Computed values

Task: estimate the DFT (r2SCAN) result for CdZr₃S (space group Cmcm).
Answer: Debye temperature Θ_D from the average sound velocity 308.6 K

Q: What does DFT (PBEsol) give for AgNaTa₂O₆ (space group Amm2)?
A: The Debye temperature Θ_D from the average sound velocity is 504.9 K.

Task: estimate the DFT (PBEsol) result for Ba₅Bi₂OS (space group P4/mmm).
Answer: Debye temperature Θ_D from the average sound velocity 189.7 K

Q: What does DFT (r2SCAN) give for BeCaO₂ (space group I-42d)?
A: The Debye temperature Θ_D from the average sound velocity is 633.8 K.

Q: What does DFT (PBEsol) give for Ga2PAs (space group R-3m)?
A: The Debye temperature Θ_D from the average sound velocity is 370.2 K.

Q: What does DFT (PBEsol) give for Cs₂NiH₅ (space group P4/mmm)?
A: The Debye temperature Θ_D from the average sound velocity is 237.6 K.

Task: estimate the DFT (PBEsol) result for CeIn₂ (space group Cmmm).
Answer: Debye temperature Θ_D from the average sound velocity 249.6 K

Task: estimate the hybrid DFT (HSE06) result for CdTiO3 (space group Pnma).
Answer: Debye temperature Θ_D from the average sound velocity 598.4 K

Q: What does DFT (r2SCAN) give for kesterite Cu2ZnSiS4 (space group I-4) (on the lattice of Cu2ZnGeS4)?
A: The Debye temperature Θ_D from the average sound velocity is 392.6 K.

Task: estimate the DFT (PBEsol) result for TlRhSe₂ (space group R-3m) (constrained to the KRhSe₂ lattice).
Answer: Debye temperature Θ_D from the average sound velocity 185.0 K

Q: What does DFT (PBEsol) give for LuVAsO (space group Pmma)?
A: The Debye temperature Θ_D from the average sound velocity is 211.6 K.

Task: estimate the HSE12 result for WRu₂Zn (space group P4/mmm).
Answer: Debye temperature Θ_D from the average sound velocity 408.1 K